First-principles data

GGA-PBEsol run on CdBr2, neutral Br vacancy in a sheet, 36-atom cell (remark: doubtful: a missing or small moment may come from starting with too little spin, or none) finished: vacuum work function = 4.53 eV
DFT-LDA run on TiCrC2 (R-3m), (11-20) surface, 8.8 Å film (remark: doubtful) finished: vacuum work function = 4.72 eV
GGA-PBE run on TiTaCN (R3m), (11-20) surface, 9.2 Å thick film finished: vacuum work function = 3.62 eV
r²SCAN run on Ta2ZrN3 (P-62m), (10-10) surface, 9.2 Å thick film finished: vacuum work function = 4.86 eV
DFT-LDA run on YAg2 (I4/mmm), (100) surface, 5.4 Å thick film finished: vacuum work function = 3.86 eV
DFT-LDA run on tetragonal rutile VO2, (001) surface, 5.6 Å thick film finished: vacuum work function = 5.07 eV [experiment: VO2 (P21/c): work function = 4.81 eV]
r²SCAN run on FePtNi (P3m1), (11-20) surface, 5.3 Å thick film finished: vacuum work function = 4.62 eV
GGA-PBE run on PbBi, (010)-oriented film, ~13 Å thick, indexed on the ordered crystal's axes, outermost Pb replaced by In finished: vacuum work function = 4.03 eV
GGA-PBEsol run on Cu2SnBi (P-6m2), (11-20) surface, 8.5 Å thick film finished: vacuum work function = 4.48 eV
GGA-PBEsol run on Ta3Cl8, two-dimensional structure finished: vacuum work function = 4.15 eV
GGA-PBEsol run on Pb6S5Se (C2/m), (100) surface, 18.9 Å thick film finished: vacuum work function = 4.21 eV
DFT-LDA run on Ti2Mo2CN (I-4m2), (100) surface, 6.3 Å thick film finished: vacuum work function = 3.88 eV